The point defect C_{P} in Ti2PBi in P63/mmc (1 out of 8) was studied in rev-vdW-DF2, where its density of electronic states g(E) within roughly 0.4 eV on either side of the Fermi level equals 0.616 states/eV per atom.

Within PBEsol+DMFT, a (010)-oriented MgZrNi2 surface in Amm2 (8.4 Å thick film) is found to have a maximum long-time d-shell magnetic moment in the paramagnetic phase of 0.087 μ_B, a largest unscreened (instantaneous) d-shell local moment of 1.004 μ_B and a quasiparticle mass enhancement of 1.164.

ZrWO4 in I41/amd was studied in r²SCAN, where its E_form equals -2.58 eV/atom.

Within r²SCAN, the point defect Bi_{Ge} in hexagonal-diamond Ge (1 out of 48) (remark: doubtful) is found to have a substitutional energy of 1.29 eV.

γ′-Pt3Al was studied in r²SCAN, where its density of electronic states g(E) within roughly 0.4 eV on either side of the Fermi level equals 0.575 states/eV per atom.

Within HISS, a (0001)-oriented Pt3AuSb8 surface in R-3 (11.3 Å thick film) is found to have a density of electronic states g(E) within roughly 0.2 eV on either side of the Fermi level of 0.354 states/eV per atom.

Within r²SCAN, the (001) surface of MgScGa in Pnma (16.6 Å film) is found to have an average nearest-neighbour interatomic distance of 2.760 Å, a vertical distance between the film's topmost and bottommost nuclei of 15.73 Å and a separation of the closest pair of atoms of 2.674 Å.

Within GGA-PBEsol, CaPt2Au4 in I4/mmm is found to have a density of electronic states g(E) within roughly 0.4 eV on either side of the Fermi level of 0.431 states/eV per atom, a shear modulus (VRH average) of 43.18 GPa, an E_Hill of 118.6 GPa, an elastic stiffness c11 of 199.4 GPa, an elastic stiffness c12 of 153.3 GPa and an elastic stiffness c13 of 110.9 GPa.

a (100)-oriented Y4SiSe3 surface in I4/mmm (14.3 Å thick film) was studied in GGA-PBEsol, where its surface formation energy equals 0.70 J/m^2.

a (010)-oriented YNb2O6 surface in C2/m (3.8 Å thick film) was studied in r²SCAN, where its density of electronic states g(E) within roughly 0.2 eV on either side of the Fermi level equals 0.331 states/eV per atom.

Within HISS, a (10-10) film of Pd4Cu3Ga2 (slab thickness of about 7 Å, indexed in the ordered cell, Cu atoms nearest the surface replaced with Ag) is found to have a density of electronic states g(E) within roughly 0.2 eV on either side of the Fermi level of 0.294 states/eV per atom.

a (100)-oriented HfAg3 surface in P4/nmm (8.0 Å thick film) was studied in HSE, where its calculated energy gap equals 0.00 eV.

Within HSEsol, Bi substituting for Sn (site 2 of 2) in Sn3Te4 in R-3m (1 in 12) is found to have a density of electronic states g(E) within roughly 0.4 eV on either side of the Fermi level of 0.425 states/eV per atom.

Pb substituting for In (site 1 of 2) in CuIn2Se3Cl in P1 (1 in 10) was studied in HSE, where its calculated width of the largest electronic gap close to EF equals 1.328 eV and its calculated energy gap between occupied and unoccupied states equals 0.000 eV.

Within LDA, a neutral Sn-on-Au antisite in CuAuSn in F-43m (24-atom cell, from the pure elements) (remark: doubtful: it includes the strain energy of another functional's geometry) is found to have an energy of formation of -0.20 eV.

Li substituting for Ir in Mo3Ir in Pm-3n (1 in 8) was studied in r²SCAN, where its lattice parameter a equals 4.957 Å, its average nearest-neighbor distance at the 12-coordinate dopant site equals 2.728 Å and its volumetric strain based on volume per atom equals -0.632 %.